DFT results

LDA run on w-AlN:La with La at 8.33% of cation sites, (0001) film, +3% epitaxial strain, one Al44La4N48 SQS supercell (remark: not checked against measurements) finished: clamped static relative permittivity perpendicular to the c axis = 10.44, ε_33^S (static) = 12.80
r2SCAN run on Al1 Ru1 (space group Pm-3m), Mg on Ru's site at the top of the slip by [001] on (110) (remark: this method probably overstates the magnetism) finished: Bader charge of Mg at the site nearest the fault plane = 1.58 e, shortest interatomic distance from Mg at the site adjacent to the fault plane (closest site) = 2.563 Å, Bader charge on Mg in the bulk-like region far from the fault = 1.57 e, d_NN(Mg) far from the fault = 2.727 Å
HSE06 on r2SCAN geometries run on amorphous 2:2:1 indium-gallium-zinc oxide, O atom (bonded to 2 In and 1 Ga at 1.85 to 2.11 Å), defect-free quenched configuration #4 (remark: such values missed their lab check; a learned potential made the glass) finished: electric quadrupole coupling constant C_Q of the O-17 nucleus = 4.75 MHz
DD-r2SCAN run on monoclinic HfO2, F_O–Va_O pair, 4-fold Hf-coordinated O site (mean distance 2.20 Å) and 3-fold Hf-coordinated O site (mean distance 2.08 Å), total magnetic moment 1 μB for q = 0 and 0 μB for q = -1 (remark: such barriers missed their lab check, and real ones can be far lower) finished: classical barrier for electron capture at charge state 0 (configuration-coordinate diagram) = 0.00 eV, activation barrier for capture of an electron at charge 0, Marcus model = 0.00 eV